Simulation summary

| Formula | System | Functional | Remark | Result |
|---|---|---|---|---|
| α-cristobalite SiO2(101) with 4.9 single silanols per nm² | reaction O-SiHCl2* + OH → O-SiCl2(OH)* + H (ligand's substitution by a radical; following O-H* + SiHCl3 → O-SiHCl2* + HCl; the grafted Si is bonded to one O of the surface), 1.63 nm² cell | r2SCAN+rVV10 | - | change in slab dipole per cell along the outward normal from before to after the step, once any volatile product has left -0.27 e Å |
| Si(110) with a monolayer of H (one on each outermost Si atom) | etch step (*Si)SiCl3 → *SiCl + SiCl2(g) (SiCl2 leaving; once the site has reacted with 2 HCl), 1.25 nm² slab model | r2SCAN+rVV10 | other bonds change too | μ<sub>⊥</sub>(TS) − μ<sub>⊥</sub>(initial surface) per cell, positive toward the vacuum 0.22 e Å; Hirshfeld charge on the reacting Cl atom at the transition state 0.03 e |
| otherwise clean GaP(001) with the 2×4 mixed-dimer reconstruction | reaction AsH2C(CH3)3(g) + Cl* → AsHC(CH3)3* + HCl(g) (exchange with a surface group; the molecule's H atom bonds to the surface group's Cl atom, and the rest of the molecule stays on the surface) at a surface Ga atom, an adjacent P capped with H, A<sub>cell</sub> = 2.36 nm² | r2SCAN+rVV10 | - | change in the slab's outward dipole per supercell on going from the initial surface to the saddle point 0.53 e Å; change in slab dipole per cell along the outward normal from before to after the step, once any volatile product has left 0.58 e Å |